Within scalar-relativistic LDA, a neutral Ne atom interacting with a neutral Pb atom in vacuum (state: lowest found, energy reference: free atoms) (remark: not checked against measurements; lacks spin-orbit coupling, which matters here) is found to have an interaction energy at a separation of 1.5 Å of 11.28 eV, an interaction energy at a separation of 1.6 Å of 7.247 eV, an interaction energy at a separation of 1.8 Å of 2.946 eV, an interaction energy at a separation of 2 Å of 1.122 eV, an interaction energy at a separation of 2.2 Å of 0.356 eV and an interaction energy at a separation of 2.4 Å of 0.051 eV.
The reaction HfCp(NMe2)3 → Hf(C5H5)(NMe2)2* + NMe2* (HfCp(NMe2)3 = (cyclopentadienyl)tris(dimethylamido)hafnium) at a full inhibitor layer of acetic acid (bound by AcOH → C2H3O2* + ½ H2; 6.7 per nm²), less one molecule per cell, on bare Cu(111) (1.48 nm² cell) was studied in rev-vdW-DF2//r²SCAN+rVV10 (remark: not checked against measurements; a product has no bond to the surface, and might desorb; a surface atom is drawn up, over an unknown barrier; the inhibitors move aside, over an unknown barrier), where its E(adsorbed products) − E(separated reactants) equals 0.27 eV.
Within scalar-relativistic r²SCAN, an isolated pair of neutral Nb and Tc atoms (lowest electronic state found, classical scattering by the repulsive part of the potential, by centre-of-mass energy) (remark: not checked against measurements) is found to have a momentum-transport cross section for collisions at 100 eV of 4.32 Å², a momentum-transport cross section for collisions at 300 eV of 2.96 Å², a momentum-transport cross section for collisions at 1000 eV of 1.74 Å² and a momentum-transport cross section for collisions at 3000 eV of 0.917 Å².
Within rev-vdW-DF2, the reaction RhCp(CO)* → Rh(Cp)* + CO* on Al/Rh-terminated RhAl(110) (remark: this method missed its lab check) is found to have an activation energy from the adsorbed reactant of 0.50 eV.